DFT results

[DFT (r2SCAN)] Ga2O6Sr3 (I4/mmm): hole polaron level depth (ε_pol − E_VBM) = 0.82 eV, hole self-trapping energy = 0.24 eV
[RPBE] AlPt6Sn (P4/mmm), (1 1 2) surface plane: H adsorption energy (RPBE) = -0.52 eV, OH adsorption energy (RPBE) = 0.10 eV, RPBE adsorption energy of H relative to that of OH = -0.61 eV
[revTPSS] Co2Dy2Ga (Immm): atomic volume = 17.5 Å³/atom
[DFT-LDA] NiPV (Pnma): atomic volume = 11.0 Å³/atom
[DFT (r2SCAN)] Co4Rh (P21/m), (1 0 -3) surface plane: vacuum work function = 4.73 eV
[DFT (r2SCAN)] BaCa2O7Sn2 (Cmc21): r2SCAN-calculated ε_inf = 3.92
[DFT (r2SCAN)] AsNbO24P6Sn2 (R3), (01-12) surface plane (remark: perhaps lowered by a distortion): specific surface energy = 1.59 J m-2
[a fit to the RPA's screening (on r2SCAN's bands)] α-B3LaO6: inverse screening radius = 1.45 Å⁻¹
[DFT (r2SCAN)] Ag2GaInSe2Te2 (C2): ρ = 5.76 g/cc, ΔE vs. competing phases = 24 meV/atom, cohesion energy = 3.00 eV/atom
[DFT (r2SCAN)] MgPd2 (Pnma): atomic volume = 15.3 Å³/atom
[DFT (PBEsol)] Ni6Pr3Si2 (Im-3m): atomic volume = 15.8 Å³/atom
[r2SCAN+rVV10] AuRh (P4/mmm), ISPIN = 1: ρ = 16.24 g/cc, cohesion energy = 4.57 eV/atom, density of states at the Fermi level = 1.817 per eV per atom